| compound | symmetry | system | functional | result |
|---|---|---|---|---|
| B2AsBi | P-4m2, #115 | in the B2AsSb lattice | r²SCAN | average distance from each atom to its closest neighbor 2.135 Å; average of the 4 shortest interatomic distances from the Bi site 2.273 Å |
| HfNi2 | Fd-3m, #227 | in the YNi2 lattice | PBEsol | average distance from each atom to its closest neighbor 2.642 Å; average of the 16 shortest interatomic distances from the Hf site 2.962 Å |
| Ti2AlCu | P4mm | on the lattice of Ti2RuCu | PBEsol | average distance from each atom to its closest neighbor 2.609 Å; average of the 14 shortest interatomic distances from the Al site 2.805 Å |
| VNbCB | R3m, #160 | in the VNbCN lattice | PBEsol | average distance from each atom to its closest neighbor 2.102 Å; average of the 6 shortest interatomic distances from the B site 2.162 Å |
| zinc-blende ZnS | F-43m | +2% biaxial strain in the (001) plane, other dimensions held | PBEsol | average distance from each atom to its closest neighbor 2.351 Å; distance from zinc to the closest atom in its first coordination shell 2.351 Å; first-shell Zn bond distance (max.) 2.351 Å |
| W5Ti3 | R32 | on the lattice of W5Mo3 | PBEsol | average distance from each atom to its closest neighbor 2.581 Å; average of the 14 shortest interatomic distances from the Ti site 2.918 Å |
| ScAl3 | Pm-3m, #221 | in the LiAl3 lattice | PBEsol | average distance from each atom to its closest neighbor 2.829 Å; average of the 12 shortest interatomic distances from the Sc site 2.829 Å |
| LuNi2Sn | Fm-3m, #225 | in the LuPd2Sn lattice | PBEsol | average distance from each atom to its closest neighbor 2.868 Å; average of the 8 shortest interatomic distances from the Ni site 2.868 Å |